First-principles data

Task: estimate the DD-PBE0 on HSE06 geometries result for interstitial titanium (Ti_i) in gallium monoarsenide (charge +2, spin 1, about C3v symmetry, nucleus: Ti with 4 Ga at 2.66 to 2.71 Å and 6 As at 2.79 to 2.87 Å, part of the defect and with the most spin) (remark: transition-metal guests' couplings missed their lab check; much of the isotropic part may be the PAW potential's error; the orbital term is left out, and may be large).
Answer: isotropic ⁴⁷Ti hyperfine coupling a 20.4 MHz

Q: What does LAK on r²SCAN geometries give for the O atom (of those within 4 Å) whose 1s level changes most at an O vacancy holding one H (charge +1) in amorphous In-Ga-Zn-O (In:Ga:Zn = 10:1:1) (remark: such values missed their lab check; a learned potential made the glass; some sites aren't minima in HSE06)?
A: The size of the quadrupole coupling C_Q of ¹⁷O (mean over 21 sites) is 3.17 MHz, the size of the quadrupole coupling C_Q of ¹⁷O (lowest of 21 sites) is 1.21 MHz, the size of the quadrupole coupling C_Q of ¹⁷O (highest of 21 sites) is 5.46 MHz, the scatter (1σ) of the size of the quadrupole coupling C_Q of ¹⁷O (over 21 sites) is 1.49 MHz, the size of the quadrupole coupling C_Q of ¹⁷O (mean over the 7 sites where it's bonded to 3 In) is 4.58 MHz and the size of the quadrupole coupling C_Q of ¹⁷O (mean over the 4 sites where it's bonded to 4 In) is 2.06 MHz.

Q: What does optB86b-vdW on r²SCAN geometries give for Mn migration by the vacancy mechanism in VN [P-6m2] (on N's site, paired with a vacancy of N) (remark: not checked against measurements; a lower path may be missing; activation energies built on it missed their lab check)?
A: The migration barrier (within the (001) plane) is 3.20 eV, the upper bound on the migration barrier (in all three dimensions) is 4.16 eV and the top of the highest hop in which the guest moves (above the lowest guest-vacancy pair) is 1.62 eV.

Q: What does HISS give for near-interface Si dangling bond (back bonds: 2 Si, 1 O) in HfO2 on Si(001) (0.6 Å into the Si from interface 2, the lower (001) face of Si against HfO2, total charge -1, reaction: Si-H → H in one of that atom's back bonds) (remark: one path at one site in one model; a carrier stays in the bands, so the reacting atoms have another charge; the same calculation in HSE06 missed its lab check)?
A: The forward barrier is 2.29 eV, the reverse barrier is 0.17 eV and the reaction energy (final less initial state) is 2.13 eV.

Q: What does PBE0-D3(BJ) on r²SCAN+rVV10 geometries give for the reaction Si-CH3 + HBr → Si-Br + CH4 of one molecule with one Si-CH3 bond in hydrogenated amorphous silicon carbide (SiC:H) with 42% H (modelled as Si40C44H60) (lowest found in a search over such bonds) (remark: barely checked against measurements; the glass is a bond-switching model; probably about 0.2 eV too low, to judge by coupled cluster on molecules; a higher saddle may lie on the way)?
A: The transition-state energy (relative to the free gas and the empty glass) is 0.70 eV.

Q: What does r²SCAN+rVV10 give for Ba-alloyed SrTiO3 perovskite with 4 Ba on the Sr sublattice per 8 formula units (one quasi-random cell, (111) film at 0% biaxial strain, space group Cc, pseudocubic axes a ≤ b ≤ c) (remark: not checked against measurements; for one orientation of the dopants)?
A: The lattice constant a is 3.946 Å, the lattice constant b is 3.952 Å, the lattice constant c is 3.952 Å, the volume per formula unit is 61.61 Å³ and the mean bond angle at the anions that join octahedra is 174.1 degrees.

Q: What does HSE06 give for a platinum atom occupying a germanium lattice site (Pt_Ge) in rutile germanium oxide [P42/mnm] (charge +1, spin 1/2, about D2h symmetry, nucleus: Ge with 6 O at 1.85 to 1.92 Å, 2.94 Å from the atom with the most spin, mean of 2 alike) (remark: the sign means little, as η is near 1)?
A: The quadrupole coupling eQVzz/h of ⁷³Ge is 20.7 MHz and the field-gradient asymmetry η is 0.90.

Task: estimate the HSE06 on r²SCAN geometries result for a Ga atom (bonded to 4 O; 3.89 Å from the defect) at interstitial H (charge -1; as H on metal; nearest metals Ga at 1.5 Å, Ga at 2.5 Å, Ga at 2.8 Å, Ga at 3.0 Å and Ga at 3.2 Å) in Ga2O3 (amorphous) (remark: such values missed their lab check; a learned potential made the glass; usually not the lowest form at this charge; includes a lasting rearrangement of the glass).
Answer: quadrupole coupling C_Q of ⁷¹Ga -26.4 MHz

Task: estimate the RPBE result for Mo(Ga) Σ3 (112)/[1-10] symmetric tilt grain boundary, bcc Mo host with Ga at the boundary (0.73 nm² per solute atom) (remark: the same calculation in r2SCAN missed its lab check).
Answer: segregation energy from a substitutional site in bulk Mo (negative if bound) (most stable site) -0.16 eV

Task: estimate the r²SCAN ΔSCF on r²SCAN+rVV10 geometries result for an O atom (in O2; bonded to O, and to Ge of the surface; one of 2 alike) of reacted O2 (inserted into a surface Ge-Ge bond) on Ge(100)-(2×1) with every dimer capped by one OH and one H, the OH groups aligned on one side of the row (areal coverage of 0.78 per square nanometer) (remark: not checked against measurements; other products may be lower; less sure, as electrons probably drifted into a level that the hole pulls down).
Answer: core-level O 1s binding-energy shift (relative to O bonded to 2 H in gaseous H2O) -3.89 eV and final-state (screening) part of the O 1s shift (relative to O bonded to 2 H in gaseous H2O) -5.07 eV

Task: estimate the harmonic transition-state theory on RPBE//rev-vdW-DF2 result for the elementary step TaF5* → TaF4* + F* on the Al termination of Al3Ta(110) at 17.2 nm⁻² H precoverage (cell cross-section 1.4 nm^2) (remark: the surface itself rearranges; the search may have missed a lower arrangement of the layer; may include a further rebuilding of the surface; any barrier to entering the layer is left out; may be too fast, as any rise to the separated fragments isn't counted).
Answer: log10 of the reaction probability per collision from the gas (300 °C, if the layer doesn't block it) -5.5

Q: What does r²SCAN+rVV10 give for one Fe adatom at the triangular-microfaceted B step of the Au(111) surface (remark: this method missed its lab check on metal adatoms)?
A: The adsorption energy at the step's foot, from the free atom (negative if bound) is -3.995 eV.

Q: What does transition-state theory on r²SCAN+rVV10 give for the etch step (*C)3Si• + CH3F(g) → (*C)3SiF + CH3(g) (the dangling bond taking F from CH3F) on H-terminated 4H-SiC(0001) (one H per surface Si atom) (supercell cross-section 0.98 nm²) (remark: this method missed its lab check on barriers; a barrierless path may exist; on the hexagonally stacked one of this polytype's two terraces; semilocal DFT tends to lower or remove radicals' barriers)?
A: The log10 of the rate of crossing the barrier in s⁻¹ (from the gas at 1 Torr, per free site, 25 °C) is -3.8, the log10 of the rate of crossing the barrier in s⁻¹ (from the gas at 1 Torr, per free site, 250 °C) is -0.5, the log10 of the rate of crossing the barrier in s⁻¹ (from the gas at 1 Torr, per free site, 600 °C) is 1.5 and the log10 of the rate constant of crossing the barrier in s⁻¹ (from the adsorbed state, 25 °C) is 3.2.

Q: What does ωB97M-V//r²SCAN+rVV10 give for atomic N adsorbed on diamond(111), with one H on each top C atom (coverage 1.14 per nm², reacted: NH (with H from the surface, on C)) (remark: not checked against measurements; other products may be lower)?
A: The reactive adsorption energy from the gas (negative if exothermic) is -2.74 eV.

Q: What does HSE06 give for C on S's site beside C on S's site in the same plane in free-standing monolayer 2H-WS2 (remark: not checked against measurements)?
A: The binding energy (positive if they attract) (between neutral defects) is 0.05 eV.

Q: What does r²SCAN give for one additional Ir atom in an H-free amorphous SiOC network with 9% C (charge state q = -1, lowest-energy site per supercell, averaged over supercells) (remark: the glass is a bond-switching model)?
A: The Bader charge of Ir is -0.92 e and the net spin moment is 0.0 μB.

Q: What does PBE0-D4//rev-vdW-DF2 give for the sublimation Os2(C5Me5)2H4(s) → Os2(C5Me5)2H4(g) (molecular solid crystallizing in P2/c, primitive cell containing 2 formula units) (remark: the same calculation in rev-vdW-DF2 missed its lab check on differences between like compounds)?
A: The static sublimation energy (no vibrations) is 132.3 kJ/mol, the sublimation enthalpy at 298 K is 132.4 kJ/mol and the D4 dispersion part of the static sublimation energy is 146.0 kJ/mol.

Task: estimate the RPBE//rev-vdW-DF2 result for CH3CH2OH* on CH2CHCH2-precovered Ir(111), 2.9 CH2CHCH2 nm⁻² (cell cross-section 1.03 nm^2) (remark: the same calculation in rev-vdW-DF2 missed its lab check on clean surfaces; it binds differently on the clean surface).
Answer: change in adsorption energy from the clean surface (positive if weaker) 0.33 eV

Task: estimate the transition-state theory on HSE06-D3(BJ)//r²SCAN+rVV10 result for the reaction PH3(g) → PH2* + H* (dissociative adsorption; PH2 goes to the Ga atom and H to the N atom) at two bonded surface atoms (bare Ga and bare N) on clean GaN(10-10) surface (periodic surface cell, 1.32 nm²) (remark: r2SCAN+rVV10 missed its lab check on barriers).
Answer: log10 of the rate of crossing the barrier in s⁻¹ (from the gas at 1 Torr, per free site, 700 °C) 4.0, log10 of the rate of crossing the barrier in s⁻¹ (from the gas at 1 Torr, per free site, 900 °C) 3.9, log10 of the rate of crossing the barrier in s⁻¹ (from the gas at 1 Torr, per free site, 1100 °C) 3.8, log10 of the rate constant of crossing the barrier in s⁻¹ (from the adsorbed state, 700 °C) 9.1, log10 of the rate constant of crossing the barrier in s⁻¹ (from the adsorbed state, 900 °C) 9.8 and log10 of the rate constant of crossing the barrier in s⁻¹ (from the adsorbed state, 1100 °C) 10.3

Q: What does r²SCAN+rVV10//rev-vdW-DF2 give for Ni(acac)2 adsorbed on Ni/Si-terminated NiSi(010) (axes b < a < c) (acac: acetylacetonate) (remark: the same calculation in rev-vdW-DF2 missed its lab check on binding energies)?
A: The harmonic free energy of adsorption at 10 Pa (200 °C) is -2.68 eV, the harmonic free energy of adsorption at 10 Pa (300 °C) is -2.36 eV and the harmonic free energy of adsorption at 10 Pa (400 °C) is -2.06 eV.

Q: What does r²SCAN+rVV10 give for a single S adatom on bare InAs(110)?
A: The distance to the nearest As atom (at the easiest hop's saddle) is 2.17 Å, the height above the clean surface's outermost atom (at the easiest hop's saddle) is 1.42 Å, the Bader charge (at the easiest hop's saddle) is -0.71 e and the magnitude of its Hirshfeld spin moment (at the easiest hop's saddle) is 0.00 μB.

Task: estimate the HSE06 result for the N-for-O substitution in amorphous Ga-Zn oxide with 2 Ga to every 1 Zn (averaged across sites, EF at the CBM, relative to half the N2 and half the O2 energies) (remark: a learned potential made the glass; not checked against measurements, and a related check on crystals missed; a single hole may be bound too weakly).
Answer: formation energy (charge 0) 4.60 eV

Task: estimate the PW6B95-D3(BJ)//ωB97X-D3(BJ) result for an intermediate complex in the ligand exchange ScCl3 + In(CH3)3 → Sc(CH3)Cl2 + In(CH3)2Cl in the gas phase (in the singlet state, with the new bonds and those yet to be cleaved) (remark: not checked against measurements).
Answer: enthalpy at 298 K relative to the separated reactants -128.4 kJ/mol

Task: estimate the r²SCAN with half a core hole result for an O atom (neighbours Ga at 1.83 Å (which has 3 O), Ga at 1.88 Å (4 O), Zn at 2.01 Å (4 O); 1.74 Å from the defect) at an O vacancy (charge 0; the missing O was bonded to 1 In, 1 Ga and 1 Zn; nearest metals Zn at 2.1 Å, In at 2.3 Å, Ga at 2.5 Å, Ga at 2.6 Å and Zn at 3.2 Å) in amorphous In-Ga-Zn-O (In:Ga:Zn = 3:2:1) (remark: such values missed their lab check; a learned potential made the glass).
Answer: shift of the onset of the O K-edge absorption (relative to the same atom without the defect) -0.64 eV and shift of the centroid of the O K-edge absorption (relative to the same atom without the defect) 0.84 eV

Task: estimate the LDA result for polar orthorhombic (Pca21) Hf0.5Zr0.5O2 with Sr on 6.25% of the cation sites and W on 6.25% of the cation sites (stress-free, one quasi-random Hf14Zr14Sr2W2O64 cell) (remark: not checked against measurements).
Answer: Hill bulk modulus 214 GPa and Hill shear modulus 102 GPa

Task: estimate the RPBE result for an ordered alloy with Se substituting for 1 of 16 W atoms in wolfram [Im-3m] (W15Se (Pm-3m), neutral cell, [100] uniaxial tension with lateral and shear stresses relaxed).
Answer: true tensile stress (at 14% tensile strain) 22.9 GPa, true tensile stress (at 15% tensile strain) 22.8 GPa, true tensile stress (at 16.2% tensile strain) 22.1 GPa and true tensile stress (at 17.5% tensile strain) 20.8 GPa

Task: estimate the G0W0 from r²SCAN + r²SCAN relaxation energies result for Pb substituting for Dy in Dy2O3 [Ia-3, #206] (lattice site of multiplicity 8 and Wyckoff letter a, bonded to 6 O, bond lengths averaging 2.28 Å) (remark: spin-orbit coupling matters here, and is left out; the host's gap may be too narrow; not converged with the cell's size; not checked against measurements; 4f levels left out).
Answer: transition level above valence band (+1/-1) 2.59 eV

Task: estimate the PBEsol on r²SCAN geometries result for Zn migration by the vacancy mechanism in IrO2 [P42/mnm] (on Ir's site, paired with a vacancy of Ir, rich limits set by the pure elements or spontaneous vacancies, ignoring other compounds) (remark: the same calculation in r2SCAN missed its lab check; a structure wasn't relaxed in its final electronic state; diffusion in real samples may be far faster).
Answer: activation energy of diffusion with equilibrium vacancies (Ir-rich) 7.11 eV and activation energy of diffusion with equilibrium vacancies (O-rich) 4.46 eV

Task: estimate the r²SCAN ΔSCF on r²SCAN+rVV10 geometries result for an O atom (bonded to O and 2 Hf of the surface) of adsorbed atomic O on pristine monoclinic HfO2(001) (areal coverage of 0.95 per square nanometer) (remark: its lab check passed, but had no case like this; the surface is metastable, as it has a lower form).
Answer: initial-state part of the O 1s shift (relative to the substrate's own line) 1.47 eV

Q: What does finite-field PBEsol give for those unreacted Si-H bonds that were held in place (5 per cell) around the step SiH2Cl2(g) → SiHCl2* + H* (at two neighbouring top atoms (bare Si and bare Si)) on (111)-oriented silicon with hydrogen surface termination outside the reaction site (supercell cross-section 1.2 nm²) (remark: not checked against measurements; the product may have lower forms; each bond is taken as a local mode)?
A: The summed infrared intensity of their stretches (after the step, field normal to the surface) is 35 km/mol.

Q: What does HSE06-D3(BJ)//r²SCAN+rVV10 give for the etch reaction 1/2 Y2O3(s) + 3 HCl(g) + 2 PMe3(g) → YCl3(PMe3)2(g) + 1.5 H2O(g) of Y2O3 (bulk) [Ia-3] (remark: only r2SCAN+rVV10 has a lab check's verdict)?
A: The overall reaction energy per atom removed is -1.48 eV.

Q: What does LC-ωPBE-D3(BJ)/SMD//B3LYP-D4 give for the aqueous cleavage of the Ta-O bond of TaO(OH)2-OTaO(OH)2 (a cluster model of Ta2O5) by H3PO4 (4 further explicit waters, etchant at 1 mol/L, an alternative to the lowest path found, a path on which the metal first binds the new group) (remark: this method missed its lab check; the vibrations don't confirm a saddle; the metal has fewer neighbors than in many solids, so may react far more easily than its film; the metal may hold too few waters; ωB97M-V's barriers on metals are below measured ones; forms with a further bridge, which can be much lower, were left out)?
A: The Gibbs energy barrier at 25 °C (largest rise from the reactants or any minimum reached first) is 62.4 kJ/mol.